When high-temperature clinoenstatite (MgSiO3) (space group C2/c) is calculated with DFT-PBE, the shortest center-to-vertex distance in the Si coordination polyhedron is 1.615 angstrom and the distance from silicon to the furthest atom in its first coordination sphere is 1.691 angstrom.
When Al4Mn (space group R-3m) (at 4.5 GPa) is calculated with MACE-MPA-0 (machine-learned potential), the V/N is 14.6 Å^3/atom.
When Sc2Ni2SnS (space group R3m) ((0001)-plane biaxial strain: -2%) is calculated with DFT-PBEsol (remark: doubtful), the mean density of states in a window of roughly ±0.2 eV centred on EF is 0.154 states/eV per atom.
When WMo7N8 (space group Cm) (+3% biaxial strain in the (010) plane, other dimensions held) is calculated with DFT-PBE, the mean density of states in a window of roughly ±0.4 eV centred on EF is 0.448 states/eV per atom, the strain energy per atom is 44.23 meV atom⁻¹ and the avg. in-plane stress (+ = tension) is 21.73 GPa.